Simulation summary

Compound & Symmetry & Theory & Magnetic moment per atom [μB per atom] \\
\hline
copper zinc fluoride CuZn2F6 & P2_1/c, monoclinic & r2SCAN & 0.11 \\
Ir1 Ni1 O6 Te1 & P-31c, trigonal & r2SCAN+U & 0.11 \\
intermetallic YTaSn & P4/nmm, tetragonal & r2SCAN & 0.20 \\
strontium chromium fluoride Sr5Cr3F19 & P1, triclinic & r2SCAN+U & 0.33 \\
chromium tin sulfide CrSnS2 & Cm, monoclinic & r2SCAN+rVV10 & 0.00 \\
cesium nickel iron fluoride CsNiFeF6 & Imma, orthorhombic & r2SCAN+U & 0.33 \\
actinium cobalt protactinium oxide AcCoPaO5 & C2/c, monoclinic & r2SCAN+U & 0.00 \\
rubidium thorium plutonium selenide Rb3ThPu2Se6 & C2/m, monoclinic & r2SCAN+rVV10 & 0.92 \\
intermetallic SrNiPt & P-6m2, hexagonal & r2SCAN & 0.00 \\
HfFeH3 & Cmcm & r2SCAN & 0.00 \\
nickel sulfide Ni9S8 & Fm-3m, cubic & r2SCAN & 0.28 \\
barium silver copper chloride BaAgCuCl5 & C2/c, monoclinic & r2SCAN+rVV10 & 0.00 \\
Sc2MgCoC & P4/mmm & r2SCAN & 0.00 \\
Ti3Fe & Cmcm & r2SCAN & 0.00 \\
intermetallic Ca4Au & Pm-3m, cubic & r2SCAN & 0.03 \\
intermetallic Sc4Mg5Zr & P4/mmm, tetragonal & r2SCAN & 0.00 \\
titanium iron germanide Ti6FeGe2 & P-62m, hexagonal & r2SCAN & 0.00 \\
calcium manganese indium oxide CaMnIn4O8 & R3m, rhombohedral & r2SCAN+U & 0.00 \\
intermetallic Hf2Co3Ru & P6_3/mmc, hexagonal & r2SCAN & 0.00 \\
thallium iron bromide TlFe2Br8 & C2/m, monoclinic & r2SCAN+U+rVV10 & 0.00 \\
As4 Ba3 Ni6 O24 V2 & P1, triclinic & r2SCAN+U & 0.00 \\
LaCr2C2 & I4/mmm & r2SCAN & 0.00 \\
intermetallic WMn3Pd12 & P4/mmm, tetragonal & r2SCAN & 0.89 \\
intermetallic V6RhSn & Pm-3, cubic & r2SCAN & 0.00 \\
potassium strontium actinium oxide K2SrAcO4 & P2/m, monoclinic & r2SCAN & 0.12 \\
thallium mercury neptunium bromide Tl2HgNpBr6 & R3, rhombohedral & r2SCAN+U & 0.30 \\
barium copper tin fluoride Ba2CuSn2F14 & C2/c, monoclinic & r2SCAN+U & 0.05 \\
Br6 Cl2 Mn1 Pb3 & C2/m, monoclinic & r2SCAN+U+rVV10 & 0.00 \\
intermetallic Sc2CoIr & Fm-3m, cubic & r2SCAN & 0.00 \\
intermetallic BaRu2Ga3 & Cmcm, orthorhombic & r2SCAN & 0.00 \\
potassium sodium osmium oxide K3NaOs2O8 & P-3m1, trigonal & r2SCAN & 0.00 \\
plutonium sulfide PuS3 & P2_1/m, monoclinic & r2SCAN+rVV10 & 1.00 \\